Calculated properties

With DFT-PBEsol, we obtain for U2OsC2 (No. 139) (+2.4% biaxial strain in the (001) plane) (remark: without LO-TO splitting) a top zone-centre optical mode of 662 1/cm.
With PET-OMat-S (machine-learned potential), we obtain for Ti2Ni4CdGa (No. 123) (remark: without LO-TO splitting) a top zone-centre optical mode of 245 1/cm.
Calculations on BaAu2HfS4 (No. 23) with PET-OMAD-S (machine-learned potential) (remark: without LO-TO splitting) yield a top zone-centre optical mode of 344 1/cm.
With DFT-PBEsol, we obtain for C4H12I4N2 (P-1) (remark: without LO-TO splitting) a top zone-centre optical mode of 3041 1/cm.
Calculations on C5RuSe5 (No. 15) with rVV10 (remark: without LO-TO splitting) yield a top zone-centre optical mode of 1166 1/cm.
Calculations on K2NaAg3C6 (C2/m) with MACE-MPA-0 (machine-learned potential) (remark: without LO-TO splitting) yield a top zone-centre optical mode of 1934 1/cm.
Calculations on VNi4S4 (No. 121) with PET-OMat-S (machine-learned potential) (remark: without LO-TO splitting) yield a top zone-centre optical mode of 454 1/cm.
With PET-OMat-S (machine-learned potential), we obtain for Rb5LiSbAs (R3m) (remark: without LO-TO splitting) a top zone-centre optical mode of 442 1/cm.
With PET-OMAD-S+D3(BJ) (machine-learned potential), we obtain for CBr3F (No. 62) (at 6 GPa) (remark: without LO-TO splitting) a top zone-centre optical mode of 1037 1/cm.
Calculations on Mg2SnCdS4 (No. 12) with DFT-PBEsol (remark: without LO-TO splitting) yield a top zone-centre optical mode of 278 1/cm.
Calculations on ScYAsSb (No. 160) with HISS (remark: without LO-TO splitting) yield a top zone-centre optical mode of 254 1/cm.
Calculations on TaNbPt14 (P-1) with SevenNet-0 (machine-learned potential) (remark: without LO-TO splitting) yield a top zone-centre optical mode of 150 1/cm.
With DFT-PBEsol, we obtain for V3W6Mo2 (No. 12) (remark: without LO-TO splitting) a top zone-centre optical mode of 276 1/cm.
With vdW-DF2, we obtain for CsSbTe2 (No. 160) (remark: without LO-TO splitting) a top zone-centre optical mode of 134 1/cm.
With MACE-MPA-0 (machine-learned potential), we obtain for NbCr2B4 (No. 71) (remark: without LO-TO splitting) a top zone-centre optical mode of 800 1/cm.
With PET-OMat-S (machine-learned potential), we obtain for FeSeO (No. 14) (remark: without LO-TO splitting) a top zone-centre optical mode of 539 1/cm.
With MACE-MPA-0 (machine-learned potential), we obtain for Sc2AsBi (No. 123) (remark: without LO-TO splitting) a top zone-centre optical mode of 242 1/cm.
With DFT-PBEsol, we obtain for GaAl3P3Sb (No. 160) (remark: without LO-TO splitting) a top zone-centre optical mode of 410 1/cm.
Calculations on Pt3Cu4 (R3m) with PET-OMat-S (machine-learned potential) (remark: without LO-TO splitting) yield a top zone-centre optical mode of 248 1/cm.
With PET-OMat-S (machine-learned potential), we obtain for Sc4Bi2PSe (P4/mmm) (remark: without LO-TO splitting) a top zone-centre optical mode of 255 1/cm.
Calculations on K3AsS4 (No. 217) with PET-MAD-S 1.6 (machine-learned potential) (remark: without LO-TO splitting) yield a top zone-centre optical mode of 373 1/cm.
Calculations on Sr2Cu2SnSe5 (No. 12) with PET-OMat-S (machine-learned potential) (remark: without LO-TO splitting) yield a top zone-centre optical mode of 188 1/cm.
With BEEF-vdW, we obtain for BiSbOS2 (No. 129) (remark: without LO-TO splitting) a top zone-centre optical mode of 462 1/cm.
Calculations on Nb8Fe (No. 139) with MACE-MPA-0 (machine-learned potential) (remark: without LO-TO splitting) yield a top zone-centre optical mode of 221 1/cm.
With DFT-HSE06, we obtain for Nb2MoIr (No. 225) (remark: without LO-TO splitting) a top zone-centre optical mode of 229 1/cm.
Calculations on Hg5Se2Te3 (No. 71) with PET-OMat-S (machine-learned potential) (remark: without LO-TO splitting) yield a top zone-centre optical mode of 119 1/cm.
With vdW-DF2, we obtain for MgPb3Sn2Te6 (No. 156) (remark: without LO-TO splitting) a top zone-centre optical mode of 173 1/cm.
Calculations on CH4N2O (P21212) with rVV10 (remark: without LO-TO splitting) yield a top zone-centre optical mode of 3476 1/cm.
With GAM, we obtain for Cs2US4 (No. 139) (remark: without LO-TO splitting) a top zone-centre optical mode of 324 1/cm.
With PET-MAD-S 1.6 (machine-learned potential), we obtain for Mg2Be2ZnTe5 (R3m) (remark: without LO-TO splitting) a top zone-centre optical mode of 326 1/cm.
With PET-OMAD-S (machine-learned potential), we obtain for SrCaPd2Sn4Si2 (C2) (remark: doubtful: it relaxed to a cell whose proportions differ from the given one's by over 8%; without LO-TO splitting) a top zone-centre optical mode of 320 1/cm.
With MACE-MPA-0 (machine-learned potential), we obtain for In5AgCu (I4mm) (remark: without LO-TO splitting) a top zone-centre optical mode of 116 1/cm.